Simulation summary

crystal	case	method	remark	result
O interstitial in low-density amorphous InGaZnO₄ (5.24 g/cm³)	at a site where it rests at charge 0 as a peroxide ion, with O bonded to Ga at 1.94 Å, Ga at 1.97 Å, and O bonded to Zn at 1.97 Å, In at 2.34 Å, Fermi level at the conduction band minimum, against ½O2	HISS	a learned potential made the glass; not checked against measurements, and a related check on crystals missed; one site in one model; includes a lasting rearrangement of the glass	energy of formation for charge state -2 -1.64 eV
adsorbed C atom on Ru(0001)	-	RPBE//rev-vdW-DF2	the same calculation in rev-vdW-DF2 missed its lab check	reaction energy of formation from gaseous CH₄ and gaseous H₂ 1.46 eV
additional O adatom on Rh(111) already carrying 6.0 O atoms/nm²	periodic surface cell of 1.01 square nanometres	RPBE//rev-vdW-DF2	the same calculation in rev-vdW-DF2 missed its lab check on clean surfaces	reaction energy of formation from gaseous H₂O and gaseous H₂ 1.25 eV; shift in adsorption energy vs. the clean surface (positive if weaker) 0.64 eV
CH3CH2CHC adsorbed on Mo(110)	-	r2SCAN+rVV10//rev-vdW-DF2	the same calculation in rev-vdW-DF2 missed its lab check; some starts fell apart, so it may be short-lived	reaction energy of formation from gaseous CH₄ and gaseous H₂ 2.51 eV
SiH2 adsorbed on Ir(211)	-	RPBE//rev-vdW-DF2	the same calculation in rev-vdW-DF2 missed its lab check; some starts fell apart, so it may be short-lived	reaction energy of formation from gaseous SiH₄ and gaseous H₂ -1.45 eV